Calculated properties

HfLa2P4Zr (P2/m)
functional: DFT-r2SCAN
magnitude of e²qQ/h at the Zr site: 7.72 MHz
highest ν_NQR(Zr): 2.32 MHz

CaGdIn2Pd4 (P-6m2)
functional: DFT-r2SCAN
magnitude of e²qQ/h at the Gd site: 279 MHz
highest ν_NQR(Gd): 140 MHz
electric field gradient V_zz at In: 18.0 ×10²¹ V/m²
asymmetry parameter η of the In EFG tensor: 0.00
magnitude of e²qQ/h at the In site: 336 MHz
highest ν_NQR(In): 55.9 MHz

BrSTa (F-43m)
functional: DFT-r2SCAN
magnitude of e²qQ/h at the S site: 1.91 MHz
highest ν_NQR(S): 0.956 MHz
electric field gradient V_zz at Br: -13.0 ×10²¹ V/m²
asymmetry parameter η of the Br EFG tensor: 0.07
magnitude of e²qQ/h at the Br site: 97.3 MHz
highest ν_NQR(Br): 48.7 MHz

AsLiNaRb (R3m)
functional: r2SCAN+rVV10
magnitude of e²qQ/h at the Na site: 5.77 MHz
highest ν_NQR(Na): 2.88 MHz
electric field gradient V_zz at Li: 0.27 ×10²¹ V/m²
asymmetry parameter η of the Li EFG tensor: 0.00
magnitude of e²qQ/h at the Li site: 0.262 MHz
highest ν_NQR(Li): 0.131 MHz

Gd2Mo2C3 (C2/m)
functional: DFT-r2SCAN
magnitude of e²qQ/h at the Mo site: 9.76 MHz
highest ν_NQR(Mo): 2.87 MHz

BaBr6K2Mn (P2_1/c)
functional: r2SCAN+U+rVV10
magnitude of e²qQ/h at the Ba site: 7.02 MHz
highest ν_NQR(Ba): 4.02 MHz
electric field gradient V_zz at Mn: -0.71 ×10²¹ V/m²
asymmetry parameter η of the Mn EFG tensor: 0.95
magnitude of e²qQ/h at the Mn site: 5.69 MHz
highest ν_NQR(Mn): 1.52 MHz

RbLi6NbO6 (R-3m)
functional: DFT-r2SCAN
magnitude of e²qQ/h at the Li site: 0.228 MHz
highest ν_NQR(Li): 0.116 MHz
electric field gradient V_zz at Nb: 5.03 ×10²¹ V/m²
asymmetry parameter η of the Nb EFG tensor: 0.00
magnitude of e²qQ/h at the Nb site: 38.9 MHz
highest ν_NQR(Nb): 6.49 MHz

BiInMnO6 (P-31c)
functional: r2SCAN+U
magnitude of e²qQ/h at the Mn site: 1.28 MHz
highest ν_NQR(Mn): 0.379 MHz
electric field gradient V_zz at In: 0.098 ×10²¹ V/m²
asymmetry parameter η of the In EFG tensor: 0.34
magnitude of e²qQ/h at the In site: 1.83 MHz
highest ν_NQR(In): 0.301 MHz

FHOZn (Pnma)
functional: DFT-r2SCAN
magnitude of e²qQ/h at the O site: 6.44 MHz
highest ν_NQR(O): 1.93 MHz
electric field gradient V_zz at H: 4.04 ×10²¹ V/m²
asymmetry parameter η of the H EFG tensor: 0.01
magnitude of e²qQ/h at the H site: 0.279 MHz
highest ν_NQR(H): 0.210 MHz

Li4O6RuTc (C2)
functional: DFT-r2SCAN
magnitude of e²qQ/h at the Tc site: 14.1 MHz
highest ν_NQR(Tc): 2.20 MHz

Ce3K3MnS8 (R-3m)
functional: r2SCAN+rVV10
magnitude of e²qQ/h at the Mn site: 10.1 MHz
highest ν_NQR(Mn): 3.02 MHz

CoGe2Ni (Pmc2_1)
functional: DFT-r2SCAN
magnitude of e²qQ/h at the Ni site: 6.31 MHz
highest ν_NQR(Ni): 3.26 MHz

Ga2LaRh2Sc (P-3m1)
functional: DFT-r2SCAN
magnitude of e²qQ/h at the Ga site: 8.35 MHz
highest ν_NQR(Ga): 4.18 MHz

I6LiRb2V (C2/m)
functional: r2SCAN+U+rVV10
magnitude of e²qQ/h at the Li site: 0.035 MHz
highest ν_NQR(Li): 0.017 MHz
electric field gradient V_zz at V: 6.71 ×10²¹ V/m²
asymmetry parameter η of the V EFG tensor: 0.24
magnitude of e²qQ/h at the V site: 8.43 MHz
highest ν_NQR(V): 1.80 MHz

GaLa2Pd4Sn (P-3m1)
functional: DFT-r2SCAN
magnitude of e²qQ/h at the Ga site: 44.0 MHz
highest ν_NQR(Ga): 22.0 MHz
electric field gradient V_zz at Sn: 7.75 ×10²¹ V/m²
asymmetry parameter η of the Sn EFG tensor: 0.00

Mg4PdGa (I422)
functional: DFT-r2SCAN
magnitude of e²qQ/h at the Pd site: 49.6 MHz
highest ν_NQR(Pd): 14.9 MHz
electric field gradient V_zz at Ga: -5.35 ×10²¹ V/m²
asymmetry parameter η of the Ga EFG tensor: 0.00
magnitude of e²qQ/h at the Ga site: 22.1 MHz
highest ν_NQR(Ga): 11.1 MHz

Ba2Bi2Ca2Se (I4/mmm)
functional: r2SCAN+rVV10
magnitude of e²qQ/h at the Ca site: 4.83 MHz
highest ν_NQR(Ca): 1.03 MHz
electric field gradient V_zz at Bi: -12.4 ×10²¹ V/m²
asymmetry parameter η of the Bi EFG tensor: 0.00
magnitude of e²qQ/h at the Bi site: 127 MHz
highest ν_NQR(Bi): 21.1 MHz

CuGdOS (P4/nmm)
functional: DFT-r2SCAN
magnitude of e²qQ/h at the Cu site: 0.225 MHz
highest ν_NQR(Cu): 0.112 MHz
electric field gradient V_zz at O: 1.13 ×10²¹ V/m²
asymmetry parameter η of the O EFG tensor: 0.00
magnitude of e²qQ/h at the O site: 0.697 MHz
highest ν_NQR(O): 0.209 MHz

Br4CuKNa2 (Cmcm)
functional: r2SCAN+rVV10
magnitude of e²qQ/h at the Na site: 0.916 MHz
highest ν_NQR(Na): 0.460 MHz
electric field gradient V_zz at Cu: -0.99 ×10²¹ V/m²
asymmetry parameter η of the Cu EFG tensor: 0.31
magnitude of e²qQ/h at the Cu site: 5.26 MHz
highest ν_NQR(Cu): 2.67 MHz

BiMoNaO8W (I-4)
functional: DFT-r2SCAN
magnitude of e²qQ/h at the Bi site: 14.4 MHz
highest ν_NQR(Bi): 2.39 MHz
electric field gradient V_zz at W: 24.6 ×10²¹ V/m²
asymmetry parameter η of the W EFG tensor: 0.00
electric field gradient V_zz at Mo: 1.75 ×10²¹ V/m²
asymmetry parameter η of the Mo EFG tensor: 0.00

NpO6PdSr (P-31c)
functional: DFT-r2SCAN
magnitude of e²qQ/h at the O site: 6.90 MHz
highest ν_NQR(O): 2.01 MHz

C18H17NO3S (P-1)
functional: r2SCAN+rVV10
magnitude of e²qQ/h at the S site: 40.1 MHz
highest ν_NQR(S): 21.5 MHz

CsCu3S2 (P-3m1)
functional: r2SCAN+rVV10
magnitude of e²qQ/h at the Cu site: 45.8 MHz
highest ν_NQR(Cu): 22.9 MHz
electric field gradient V_zz at S: 2.13 ×10²¹ V/m²
asymmetry parameter η of the S EFG tensor: 0.00
magnitude of e²qQ/h at the S site: 3.58 MHz
highest ν_NQR(S): 1.79 MHz

AlGa2Pt (Cmcm)
functional: DFT-r2SCAN
magnitude of e²qQ/h at the Al site: 16.0 MHz
highest ν_NQR(Al): 4.36 MHz

Bi2CaCs2Zn (Ibam)
functional: r2SCAN+rVV10
magnitude of e²qQ/h at the Ca site: 2.54 MHz
highest ν_NQR(Ca): 0.537 MHz
electric field gradient V_zz at Zn: -1.21 ×10²¹ V/m²
asymmetry parameter η of the Zn EFG tensor: 0.27
magnitude of e²qQ/h at the Zn site: 3.58 MHz
highest ν_NQR(Zn): 1.06 MHz

F7LaNi (P2_1/c)
functional: r2SCAN+U
magnitude of e²qQ/h at the Ni site: 1.25 MHz
highest ν_NQR(Ni): 0.638 MHz

CaCuHoSe3 (Cmcm)
functional: DFT-r2SCAN
magnitude of e²qQ/h at the Cu site: 6.23 MHz
highest ν_NQR(Cu): 3.17 MHz

BaSr2CaCl8 (Pmmm)
functional: r2SCAN+rVV10
magnitude of e²qQ/h at the Sr site: 3.24 MHz
highest ν_NQR(Sr): 0.512 MHz
electric field gradient V_zz at Ca: 0.66 ×10²¹ V/m²
asymmetry parameter η of the Ca EFG tensor: 0.46
magnitude of e²qQ/h at the Ca site: 0.647 MHz
highest ν_NQR(Ca): 0.136 MHz

As2NiTa (Pnma)
functional: DFT-r2SCAN
magnitude of e²qQ/h at the Ni site: 11.3 MHz
highest ν_NQR(Ni): 5.72 MHz

BaGe2Mg4 (P4_2/mnm)
functional: DFT-r2SCAN
magnitude of e²qQ/h at the Mg site: 3.49 MHz
highest ν_NQR(Mg): 1.01 MHz
electric field gradient V_zz at Ge: 7.46 ×10²¹ V/m²
asymmetry parameter η of the Ge EFG tensor: 0.37
magnitude of e²qQ/h at the Ge site: 35.4 MHz
highest ν_NQR(Ge): 5.83 MHz

AuGeInSe3 (Cmcm)
functional: DFT-r2SCAN
magnitude of e²qQ/h at the Ge site: 51.3 MHz
highest ν_NQR(Ge): 8.47 MHz

VMnRuGa (P4mm)
functional: DFT-r2SCAN
magnitude of e²qQ/h at the Mn site: 12.6 MHz
highest ν_NQR(Mn): 3.77 MHz
electric field gradient V_zz at Ru: -6.77 ×10²¹ V/m²
asymmetry parameter η of the Ru EFG tensor: 0.00
magnitude of e²qQ/h at the Ru site: 75.3 MHz
highest ν_NQR(Ru): 22.6 MHz